First-principles data

transition-state theory on PBEsol with r2SCAN+rVV10's prefactor predicts that an Al adatom on Au(111) (remark: the same calculation in r2SCAN+rVV10 missed its lab check on barriers; the prefactor is assumed, and may be tenfold off) has a Γex per path for adatom exchange with a surface atom at 25 °C of 1.4e+07 s⁻¹, a Γex per path for adatom exchange with a surface atom at 100 °C of 1.7e+08 s⁻¹, a Γex per path for adatom exchange with a surface atom at 250 °C of 3e+09 s⁻¹ and a Γex per path for adatom exchange with a surface atom at 400 °C of 1.5e+10 s⁻¹.

transition-state theory on PBEsol gives a Cu self-adatom on Cu(111) with 25 at.% Mo in the outermost layer (remark: not checked against measurements; the added element's arrangement is assumed; the prefactor is assumed, and may be tenfold off) a Γex per path for adatom exchange with a surface atom at 25 °C of 330 s⁻¹, a Γex per path for adatom exchange with a surface atom at 100 °C of 32000 s⁻¹, a Γex per path for adatom exchange with a surface atom at 250 °C of 5.8e+06 s⁻¹ and a Γex per path for adatom exchange with a surface atom at 400 °C of 1e+08 s⁻¹.

transition-state theory on r2SCAN+rVV10 with RPBE's prefactor predicts that a single adatom of Ru on Co(0001) with one quarter of its top-layer sites taken by Ta (remark: not checked against measurements; the added element's arrangement is assumed; the prefactor is assumed, and may be tenfold off) has a Γex per path for adatom exchange with a surface atom at 25 °C of 1.6e-05 s⁻¹, a Γex per path for adatom exchange with a surface atom at 100 °C of 0.044 s⁻¹, a Γex per path for adatom exchange with a surface atom at 250 °C of 370 s⁻¹ and a Γex per path for adatom exchange with a surface atom at 400 °C of 54000 s⁻¹.

transition-state theory on RPBE with r2SCAN+rVV10's prefactor predicts that a single adatom of Ru on Ta(110) with one quarter of its top-layer sites taken by Au (remark: not checked against measurements; the added element's arrangement is assumed; the prefactor is assumed, and may be tenfold off) has a Γex per path for adatom exchange with a surface atom at 25 °C of 220 s⁻¹, a Γex per path for adatom exchange with a surface atom at 100 °C of 23000 s⁻¹, a Γex per path for adatom exchange with a surface atom at 250 °C of 4.7e+06 s⁻¹ and a Γex per path for adatom exchange with a surface atom at 400 °C of 8.8e+07 s⁻¹.

transition-state theory on PBEsol with r2SCAN+rVV10's prefactor predicts that a single adatom of Cu on W(110) with one quarter of its top-layer sites taken by Si (remark: not checked against measurements; the added element's arrangement is assumed; the prefactor is assumed, and may be tenfold off) has a Γex per path for adatom exchange with a surface atom at 25 °C of 1400 s⁻¹, a Γex per path for adatom exchange with a surface atom at 100 °C of 98000 s⁻¹, a Γex per path for adatom exchange with a surface atom at 250 °C of 1.3e+07 s⁻¹ and a Γex per path for adatom exchange with a surface atom at 400 °C of 1.8e+08 s⁻¹.

transition-state theory on RPBE with r2SCAN+rVV10's prefactor predicts that a single adatom of Cu on Mo(110) with one quarter of its top-layer sites taken by Pd (remark: not checked against measurements; the added element's arrangement is assumed; the prefactor is assumed, and may be tenfold off) has a Γex per path for adatom exchange with a surface atom at 25 °C of 350 s⁻¹, a Γex per path for adatom exchange with a surface atom at 100 °C of 32000 s⁻¹, a Γex per path for adatom exchange with a surface atom at 250 °C of 5.5e+06 s⁻¹ and a Γex per path for adatom exchange with a surface atom at 400 °C of 9.6e+07 s⁻¹.

transition-state theory on r2SCAN+rVV10 predicts that a W adatom on Pt(111) (remark: this method missed its lab check on barriers; the program warned about an electronic state; the prefactor is assumed, and may be tenfold off) has a Γex per path for adatom exchange with a surface atom at 25 °C of 0.00021 s⁻¹, a Γex per path for adatom exchange with a surface atom at 100 °C of 0.40 s⁻¹, a Γex per path for adatom exchange with a surface atom at 250 °C of 2200 s⁻¹ and a Γex per path for adatom exchange with a surface atom at 400 °C of 260000 s⁻¹.

transition-state theory on PBEsol predicts that a single Mo adatom on Ti(0001) (remark: the same calculation in r2SCAN+rVV10 missed its lab check on barriers; the search for paths was incomplete; a saddle lies slightly off the traced path; the program warned about an electronic state; functionals disagree on its spin; the prefactor is assumed, and may be tenfold off) has a Γex per path for adatom exchange with a surface atom at 25 °C of 35 s⁻¹, a Γex per path for adatom exchange with a surface atom at 100 °C of 4900 s⁻¹, a Γex per path for adatom exchange with a surface atom at 250 °C of 1.4e+06 s⁻¹ and a Γex per path for adatom exchange with a surface atom at 400 °C of 3.2e+07 s⁻¹.

transition-state theory on r2SCAN+rVV10 gives Ru/Cu(2 ML)/Ir(111) (single adatom, pseudomorphic film) (remark: not checked against measurements; the adatom is metastable, as it's lower once it enters or rearranges the surface; it's partly embedded in the top layer; the added element's arrangement is assumed; the prefactor is assumed, and may be tenfold off) a Γex per path for adatom exchange with a surface atom at 25 °C of 1.4e+09 s⁻¹, a Γex per path for adatom exchange with a surface atom at 100 °C of 7.2e+09 s⁻¹, a Γex per path for adatom exchange with a surface atom at 250 °C of 4.6e+10 s⁻¹ and a Γex per path for adatom exchange with a surface atom at 400 °C of 1.3e+11 s⁻¹.

transition-state theory on PBEsol predicts that a Co adatom on Pd(100) (remark: the same calculation in r2SCAN+rVV10 missed its lab check on barriers; the prefactor is assumed, and may be tenfold off) has a Γex per path for adatom exchange with a surface atom at 25 °C of 390 s⁻¹, a Γex per path for adatom exchange with a surface atom at 100 °C of 40000 s⁻¹, a Γex per path for adatom exchange with a surface atom at 250 °C of 8e+06 s⁻¹ and a Γex per path for adatom exchange with a surface atom at 400 °C of 1.5e+08 s⁻¹.

transition-state theory on r2SCAN+rVV10 with PBEsol's prefactor predicts that a Cu adatom on Rh(110) (remark: this method missed its lab check on barriers; the slab's magnetism may be an artefact; the prefactor is assumed, and may be tenfold off) has a Γex per path for adatom exchange with a surface atom at 25 °C of 0.0038 s⁻¹, a Γex per path for adatom exchange with a surface atom at 100 °C of 3.7 s⁻¹, a Γex per path for adatom exchange with a surface atom at 250 °C of 9100 s⁻¹ and a Γex per path for adatom exchange with a surface atom at 400 °C of 690000 s⁻¹.

transition-state theory on PBEsol predicts that a single Ru adatom on a 2-ML pseudomorphic Cu film on Ru(0001) (remark: not checked against measurements; the adatom is metastable, as it's lower once it enters or rearranges the surface; the added element's arrangement is assumed; the prefactor is assumed, and may be tenfold off) has a Γex per path for adatom exchange with a surface atom at 25 °C of 4e+09 s⁻¹, a Γex per path for adatom exchange with a surface atom at 100 °C of 2.2e+10 s⁻¹, a Γex per path for adatom exchange with a surface atom at 250 °C of 1.6e+11 s⁻¹ and a Γex per path for adatom exchange with a surface atom at 400 °C of 5.4e+11 s⁻¹.

transition-state theory on r2SCAN+rVV10 gives a Ru adatom on Ag(110) (remark: this method missed its lab check on barriers; the adatom is metastable, as it's lower once it enters or rearranges the surface; the prefactor is assumed, and may be tenfold off) a Γex per path for adatom exchange with a surface atom at 25 °C of 5.4e+06 s⁻¹, a Γex per path for adatom exchange with a surface atom at 100 °C of 7.3e+07 s⁻¹, a Γex per path for adatom exchange with a surface atom at 250 °C of 1.4e+09 s⁻¹ and a Γex per path for adatom exchange with a surface atom at 400 °C of 7.5e+09 s⁻¹.